Calculated properties

Calculations on CsCdYF₆ (cesium cadmium yttrium fluoride) (space group P312) with GGA-PBEsol yield a formation energy of -3.15 eV/atom. Calculations on intermetallic Mg₂CdSc₆Zn₃ (space group Cmmm) with r²SCAN yield a formation energy of -0.29 eV/atom. Calculations on ZrNb₄VN₆ (zirconium niobium vanadium nitride) (space group R3) with optB86b-vdW (remark: doubtful: it includes the strain energy of another functional's geometry) yield a formation energy of -1.43 eV/atom. With GGA-PBEsol, we obtain for intermetallic RuIn₂ (space group Fddd) a formation energy of 0.03 eV/atom.